Relaxed structures from a DFT study of Mn on In's site at the P core of the perfect 60° dislocation in InP (F-43m)

They can include metastable forms and reference structures, such as a clean host or a free molecule. Learned potentials proposed many of the starting structures, and made any amorphous part.

The defect in the dipole's cell (In287MnP288, charge +2, net moment 4 μB), relaxed in r2SCAN:
576
Lattice="19.6787 -20.5315 -0.9592 23.5939 20.5315 0.4259 0 0 16.707" pbc="T T T"
P 25.76 -0.474 -0.335
P 23.942 -3.85 -0.051
In 19.079 -2.979 -0.053
In 26.354 -2.991 -0.048
P 21.722 -7.26 0.131
P 29.097 -7.193 0.146
In 24.128 -6.41 0.1
P 16.729 -3.88 0.054
P 31.582 -3.572 0.096
P 21.512 -17.534 0.208
In 23.96 -16.647 0.206
P 24.136 -14.087 0.226
In 26.579 -13.251 0.241
P 26.646 -10.669 0.2
In 21.786 -9.82 0.204
In 29.082 -9.804 0.228
In 16.931 -6.425 0.212
In 31.525 -6.228 0.197
In 16.808 -16.693 0.266
P 16.956 -14.139 0.334
In 19.347 -13.246 0.261
P 19.386 -10.689 0.262
In 14.641 -9.887 0.398
P 14.582 -7.352 0.418
In 12.194 -3.484 0.39
In 34.209 -2.896 0.408
P 12.251 -10.715 0.537
In 9.836 -6.553 0.634
P 42.145 -0.472 0.582
In 37.474 0.431 0.613
P 7.431 -7.291 0.75
P 35.003 -0.417 0.692
P 9.803 -3.995 0.761
P 38.002 2.953 0.767
In 5.387 -2.922 0.905
In 33.448 4.063 0.939
In 35.859 7.295 0.888
P 33.442 6.572 0.999
P 6.168 -0.441 1.075
In 8.702 0.425 1.147
In 1.316 0.466 1.11
P 31.09 3.185 1.068
In 31.031 10.706 1.098
P 9.233 2.931 1.183
In 28.666 7.363 1.172
P 28.634 9.893 1.2
In 11.822 3.647 1.317
P 11.778 6.269 1.275
P 26.318 6.427 1.302
In 14.2 7.208 1.331
P 14.214 9.82 1.263
P 21.486 9.802 1.341
In 16.651 10.667 1.328
In 23.884 10.686 1.303
P 16.731 13.25 1.328
P 23.96 13.246 1.338
In 26.351 14.152 1.287
P 14.8 -0.573 1.425
In 26.45 3.88 1.358
P 19.108 6.37 1.389
In 21.514 7.239 1.371
In 19.177 14.086 1.365
P 19.408 16.65 1.431
P 26.575 16.706 1.375
In 21.864 17.539 1.434
P 16.839 2.932 1.464
P 24.109 2.959 1.474
In 19.254 3.805 1.481
In 17.189 0.38 1.614
P 22.164 -0.466 1.736
P 29.32 -0.423 1.718
In 24.53 0.427 1.719
In 22.677 -2.99 2.012
In 31.421 0.858 2.019
P 20.294 -3.852 2.056
P 27.686 -3.807 2.077
In 15.537 -2.973 2.116
In 30.127 -2.897 2.122
P 25.382 -7.246 2.2
In 20.504 -6.403 2.213
In 27.805 -6.384 2.218
P 17.938 -17.578 2.345
In 20.351 -16.66 2.302
P 20.525 -14.103 2.345
In 22.94 -13.232 2.316
P 22.997 -10.668 2.294
P 30.283 -10.725 2.329
In 25.419 -9.819 2.282
P 18.123 -7.278 2.301
P 32.737 -7.167 2.309
In 15.811 -13.255 2.433
In 18.2 -9.828 2.354
P 15.823 -10.715 2.475
In 13.394 -6.545 2.526
In 35.209 -6.393 2.454
P 35.398 -3.814 2.503
In 11.045 -9.896 2.628
P 13.282 -4.002 2.557
In 37.915 -2.998 2.564
P 11.014 -7.372 2.698
P 38.57 -0.49 2.694
In 41.022 0.424 2.676
In 34.046 0.679 2.82
In 6.288 -6.438 2.866
In 36.948 3.916 2.867
P 6.394 -3.897 2.978
In 8.777 -3.13 2.954
P 34.556 3.162 3.005
P 37.014 6.445 2.96
In 32.259 7.378 3.1
P 2.513 -0.432 3.161
In 4.997 0.457 3.18
P 5.489 2.992 3.237
In 29.916 4.05 3.169
P 29.869 6.561 3.246
P 32.22 9.896 3.171
P 9.587 -0.711 3.272
In 7.99 3.799 3.283
P 8.11 6.379 3.286
In 13.012 10.742 3.338
In 27.447 10.725 3.302
P 13.15 2.845 3.43
P 15.458 6.372 3.438
In 10.571 7.192 3.354
In 25.113 7.276 3.393
P 17.868 9.807 3.422
P 25.072 9.828 3.384
In 20.288 10.663 3.431
P 20.373 13.229 3.449
P 27.489 13.266 3.362
In 22.789 14.109 3.434
In 13.632 0.277 3.508
P 27.646 3.011 3.452
In 15.565 3.792 3.526
In 22.893 3.835 3.548
P 22.734 6.39 3.461
In 17.882 7.233 3.469
P 23.032 16.667 3.507
In 25.452 17.59 3.475
P 20.51 2.961 3.589
P 18.507 -0.463 3.752
P 25.76 -0.473 3.842
In 20.894 0.419 3.775
In 28.078 0.499 3.769
P 23.941 -3.847 4.125
In 19.064 -2.969 4.12
In 26.353 -2.99 4.129
P 16.719 -3.875 4.222
P 21.722 -7.256 4.307
P 29.098 -7.195 4.323
In 24.128 -6.407 4.276
P 31.581 -3.573 4.272
P 21.523 -17.538 4.377
In 16.806 -16.691 4.44
In 23.975 -16.664 4.37
P 24.142 -14.098 4.398
In 26.587 -13.263 4.412
In 19.345 -13.243 4.436
P 19.386 -10.686 4.438
P 26.649 -10.678 4.375
In 21.785 -9.816 4.379
In 29.084 -9.807 4.406
In 16.926 -6.418 4.386
In 31.525 -6.23 4.374
P 11.472 -0.641 4.428
P 16.955 -14.139 4.51
In 14.634 -9.88 4.572
P 14.58 -7.346 4.597
In 12.065 -3.095 4.638
In 34.207 -2.897 4.583
P 12.242 -10.702 4.699
P 42.173 -0.473 4.745
In 9.824 -6.619 4.82
In 37.467 0.431 4.785
P 7.413 -7.33 4.934
P 34.997 -0.417 4.867
P 38.001 2.952 4.941
P 9.807 -4.124 4.986
In 5.366 -2.933 5.096
In 33.448 4.066 5.114
In 35.855 7.307 5.058
P 31.091 3.185 5.244
P 33.44 6.574 5.172
P 6.088 -0.454 5.297
In 8.608 0.409 5.348
In 1.359 0.457 5.254
In 28.658 7.349 5.349
In 31.014 10.681 5.278
P 9.229 2.912 5.378
P 14.215 9.826 5.442
P 28.619 9.876 5.378
In 11.812 3.624 5.488
In 26.445 3.874 5.534
P 11.781 6.259 5.453
P 26.31 6.419 5.478
In 14.198 7.215 5.51
In 21.525 7.249 5.549
P 21.491 9.81 5.518
In 16.653 10.671 5.505
In 23.888 10.688 5.48
P 23.959 13.246 5.515
P 16.734 13.254 5.504
In 19.181 14.09 5.54
In 26.348 14.149 5.465
P 16.863 2.958 5.642
P 24.103 2.956 5.65
P 19.12 6.389 5.567
P 19.416 16.653 5.604
P 26.559 16.7 5.556
In 21.875 17.542 5.601
P 14.936 -0.542 5.718
In 19.272 3.828 5.662
In 17.287 0.414 5.827
P 22.144 -0.465 5.903
P 29.322 -0.423 5.894
In 24.515 0.423 5.891
P 20.288 -3.851 6.224
In 22.671 -2.987 6.186
In 31.422 0.859 6.199
P 27.687 -3.806 6.253
In 15.526 -3.002 6.297
In 30.128 -2.897 6.299
P 25.382 -7.245 6.374
In 20.5 -6.402 6.388
In 27.806 -6.384 6.394
P 17.938 -17.581 6.516
In 20.351 -16.661 6.466
P 20.525 -14.104 6.515
In 22.938 -13.23 6.48
P 22.997 -10.667 6.466
P 30.284 -10.733 6.508
In 18.198 -9.826 6.529
In 25.418 -9.818 6.452
P 18.12 -7.275 6.475
P 32.736 -7.167 6.486
In 15.811 -13.256 6.608
P 15.822 -10.717 6.645
In 35.209 -6.393 6.63
In 13.37 -6.507 6.682
P 13.251 -3.984 6.674
P 35.397 -3.814 6.678
In 37.914 -2.998 6.734
In 11.049 -9.917 6.811
In 41.019 0.422 6.828
P 11.017 -7.403 6.885
P 38.568 -0.49 6.861
In 6.282 -6.446 7.042
In 34.049 0.679 6.998
In 36.948 3.917 7.041
In 8.77 -3.163 7.105
P 37.012 6.446 7.13
P 6.378 -3.908 7.168
P 34.556 3.162 7.179
In 29.914 4.045 7.345
In 32.257 7.369 7.278
P 32.22 9.884 7.347
P 2.472 -0.432 7.354
In 4.941 0.462 7.375
P 5.482 2.991 7.42
P 29.867 6.554 7.423
P 9.547 -0.728 7.498
In 7.987 3.796 7.46
P 8.109 6.375 7.468
In 10.574 7.181 7.53
In 13.01 10.742 7.516
In 27.444 10.72 7.48
P 27.483 13.26 7.542
P 13.146 2.85 7.606
P 27.644 3.007 7.628
P 15.456 6.37 7.616
P 22.735 6.391 7.641
In 17.881 7.235 7.646
In 25.113 7.275 7.572
P 17.866 9.808 7.6
P 25.069 9.825 7.563
In 20.287 10.663 7.607
P 20.369 13.228 7.626
In 22.784 14.107 7.611
In 13.572 0.285 7.684
In 15.569 3.79 7.7
In 22.897 3.837 7.728
P 23.02 16.665 7.685
In 25.437 17.587 7.656
P 20.515 2.963 7.77
In 28.074 0.495 7.942
P 18.537 -0.46 7.963
P 25.754 -0.475 8.013
In 20.917 0.423 7.969
P 23.939 -3.849 8.297
In 19.071 -2.975 8.295
In 26.351 -2.991 8.304
In 24.127 -6.409 8.45
P 16.725 -3.879 8.403
P 31.583 -3.573 8.449
P 21.509 -17.535 8.549
In 23.957 -16.642 8.535
P 26.647 -10.666 8.549
P 21.721 -7.26 8.48
P 29.098 -7.195 8.499
In 16.809 -16.698 8.615
P 24.134 -14.082 8.57
In 19.347 -13.247 8.611
In 26.578 -13.247 8.58
P 19.385 -10.689 8.612
In 21.785 -9.82 8.553
In 29.085 -9.807 8.581
In 16.924 -6.421 8.565
In 31.525 -6.229 8.552
P 11.441 -0.654 8.633
P 16.956 -14.144 8.684
In 14.635 -9.881 8.74
P 14.575 -7.349 8.741
In 12.079 -3.106 8.763
In 34.211 -2.896 8.761
P 12.25 -10.723 8.878
P 42.125 -0.474 8.917
In 9.822 -6.626 8.991
P 35.006 -0.417 9.043
In 37.478 0.43 8.961
P 7.412 -7.338 9.109
P 38.001 2.953 9.116
P 9.819 -4.13 9.151
In 35.859 7.29 9.236
In 5.346 -2.936 9.269
In 33.448 4.06 9.291
P 33.441 6.567 9.349
In 1.286 0.47 9.416
P 31.09 3.18 9.42
P 6.048 -0.451 9.492
In 8.572 0.405 9.546
In 28.658 7.345 9.526
In 31.015 10.672 9.452
P 9.213 2.901 9.571
P 11.778 6.238 9.636
P 14.21 9.819 9.62
P 28.619 9.872 9.555
In 26.341 14.143 9.641
In 11.799 3.596 9.671
In 26.447 3.872 9.712
P 19.113 6.381 9.744
P 26.31 6.417 9.657
In 14.191 7.207 9.686
In 21.519 7.244 9.727
P 21.485 9.805 9.696
In 16.648 10.667 9.683
In 23.882 10.684 9.657
P 16.728 13.25 9.682
P 23.951 13.242 9.693
In 19.174 14.086 9.716
P 26.543 16.695 9.737
P 16.852 2.948 9.822
P 24.106 2.954 9.828
In 19.265 3.819 9.84
P 19.4 16.649 9.78
In 21.854 17.537 9.775
P 14.89 -0.551 9.934
In 17.263 0.4 10.012
P 22.162 -0.467 10.089
P 29.319 -0.425 10.069
In 24.528 0.423 10.071
P 20.295 -3.855 10.4
P 27.685 -3.807 10.428
In 22.678 -2.991 10.363
In 31.423 0.852 10.369
In 15.553 -2.997 10.483
In 30.126 -2.898 10.474
In 20.349 -16.664 10.647
P 22.995 -10.668 10.644
In 25.416 -9.817 10.631
P 25.38 -7.245 10.551
In 20.503 -6.406 10.563
In 27.804 -6.384 10.569
P 17.937 -17.582 10.696
P 20.524 -14.107 10.694
In 22.937 -13.231 10.663
P 30.281 -10.734 10.684
In 18.2 -9.831 10.706
P 18.122 -7.28 10.651
P 32.735 -7.171 10.665
In 15.812 -13.26 10.782
P 15.822 -10.72 10.815
In 13.381 -6.551 10.837
In 35.207 -6.396 10.809
P 13.279 -4.021 10.793
P 35.396 -3.817 10.857
In 37.913 -3 10.917
In 11.053 -9.939 10.983
P 38.568 -0.492 11.045
In 41.019 0.421 11.024
P 11.023 -7.426 11.05
In 6.28 -6.457 11.21
In 34.05 0.677 11.173
In 36.949 3.914 11.221
P 6.372 -3.915 11.337
In 8.769 -3.202 11.259
P 37.013 6.443 11.313
P 34.556 3.16 11.358
P 2.383 -0.428 11.511
In 4.804 0.504 11.486
In 29.915 4.04 11.522
In 32.257 7.361 11.454
P 32.219 9.877 11.523
P 5.453 3.007 11.584
In 7.957 3.831 11.624
P 8.095 6.4 11.637
P 29.866 6.55 11.6
In 10.567 7.179 11.703
In 25.111 7.272 11.749
P 25.065 9.823 11.739
In 13.008 10.736 11.695
In 27.441 10.716 11.655
P 27.479 13.257 11.718
P 9.481 -0.744 11.777
P 13.124 2.829 11.821
P 27.645 3.005 11.805
P 15.445 6.362 11.795
P 22.732 6.388 11.818
In 17.874 7.226 11.824
P 17.859 9.8 11.777
In 20.28 10.656 11.785
P 20.36 13.222 11.803
In 22.774 14.102 11.788
In 25.404 17.582 11.823
P 20.512 2.96 11.947
In 15.564 3.786 11.885
In 22.895 3.835 11.905
P 22.995 16.66 11.86
In 13.777 0.337 12.029
P 18.543 -0.466 12.135
In 20.921 0.422 12.144
In 28.079 0.494 12.121
P 25.76 -0.476 12.195
P 23.941 -3.85 12.478
In 19.084 -2.977 12.471
In 26.353 -2.992 12.482
In 24.127 -6.41 12.628
P 16.738 -3.885 12.582
P 31.581 -3.573 12.626
P 21.508 -17.535 12.734
In 23.954 -16.651 12.723
P 26.644 -10.666 12.728
In 21.785 -9.821 12.732
P 21.721 -7.26 12.659
P 29.096 -7.193 12.675
In 16.934 -6.429 12.743
In 31.524 -6.229 12.728
P 11.476 -0.808 12.749
In 16.808 -16.694 12.795
P 24.134 -14.088 12.753
In 19.347 -13.248 12.789
In 26.575 -13.247 12.766
P 19.386 -10.69 12.79
In 29.082 -9.805 12.756
P 16.955 -14.14 12.863
In 14.639 -9.896 12.916
P 14.585 -7.361 12.909
In 12.112 -3.343 12.907
In 34.208 -2.896 12.938
P 12.247 -10.715 13.066
P 42.139 -0.475 13.111
In 37.474 0.43 13.142
In 9.828 -6.697 13.163
P 35.001 -0.417 13.222
P 7.406 -7.35 13.281
P 9.81 -4.192 13.296
P 38.002 2.951 13.296
In 5.311 -2.946 13.421
In 35.858 7.295 13.419
In 33.449 4.062 13.47
P 33.441 6.57 13.529
P 5.846 -0.421 13.601
In 1.309 0.467 13.633
In 8.232 0.483 13.629
P 31.091 3.183 13.6
In 31.011 10.659 13.626
P 9.15 2.899 13.718
In 28.656 7.341 13.701
P 28.614 9.868 13.731
P 11.759 6.23 13.811
P 26.308 6.415 13.833
P 14.206 9.806 13.798
In 23.88 10.682 13.834
In 26.333 14.142 13.815
In 11.774 3.588 13.894
In 26.446 3.871 13.888
P 19.111 6.38 13.921
In 14.18 7.189 13.872
In 21.517 7.242 13.904
P 21.483 9.803 13.873
In 16.643 10.657 13.862
P 16.727 13.243 13.86
P 23.945 13.24 13.869
In 19.172 14.082 13.896
P 26.516 16.695 13.906
P 16.852 2.944 14
P 24.105 2.953 14.004
In 19.263 3.82 14.018
P 19.403 16.646 13.962
In 21.858 17.537 13.964
P 14.909 -0.495 14.235
P 29.322 -0.423 14.248
In 17.29 0.403 14.189
In 24.527 0.422 14.249
P 22.159 -0.469 14.268
In 22.678 -2.992 14.542
P 20.295 -3.856 14.582
P 27.686 -3.806 14.607
In 15.592 -2.952 14.649
In 31.423 0.857 14.552
P 25.381 -7.245 14.729
In 20.505 -6.407 14.742
In 27.805 -6.383 14.747
In 30.127 -2.897 14.652
In 20.349 -16.662 14.832
In 22.938 -13.232 14.843
P 22.996 -10.668 14.823
In 25.417 -9.817 14.811
P 18.123 -7.282 14.832
P 32.735 -7.168 14.84
P 17.936 -17.579 14.875
P 20.524 -14.105 14.873
P 30.279 -10.726 14.859
In 18.2 -9.833 14.884
In 15.812 -13.256 14.963
P 15.821 -10.715 15
In 13.411 -6.603 15.024
In 35.207 -6.395 14.985
P 13.343 -4.055 14.972
P 35.396 -3.816 15.034
P 11.45 -0.606 14.98
In 37.913 -2.999 15.095
In 11.051 -9.923 15.176
P 38.567 -0.491 15.225
In 41.017 0.423 15.206
P 11.027 -7.4 15.252
In 8.753 -3.191 15.348
In 6.279 -6.451 15.378
In 34.05 0.678 15.352
In 36.95 3.914 15.398
P 6.364 -3.904 15.486
P 34.557 3.161 15.536
P 37.015 6.443 15.491
P 9.39 -0.671 15.587
In 32.258 7.37 15.634
P 2.44 -0.429 15.723
In 29.915 4.048 15.7
P 32.221 9.888 15.703
In 4.886 0.491 15.77
P 5.46 3.007 15.777
In 7.96 3.82 15.807
P 8.098 6.393 15.821
P 29.868 6.558 15.778
In 27.444 10.72 15.832
In 10.564 7.191 15.878
In 25.113 7.274 15.926
P 25.069 9.825 15.915
In 13.009 10.74 15.869
P 27.481 13.262 15.889
P 13.071 2.697 15.987
P 27.646 3.009 15.983
P 15.427 6.307 15.969
P 22.734 6.389 15.994
In 17.854 7.199 16
P 17.853 9.781 15.954
In 20.274 10.648 15.962
P 20.362 13.216 15.981
In 22.777 14.101 15.968
P 23.011 16.66 16.044
In 25.425 17.585 16.02
Mn 13.523 0.27 16.083
P 20.514 2.959 16.121
In 15.501 3.703 16.058
In 22.896 3.835 16.081
P 18.543 -0.469 16.317
In 20.92 0.42 16.325
In 28.078 0.497 16.298
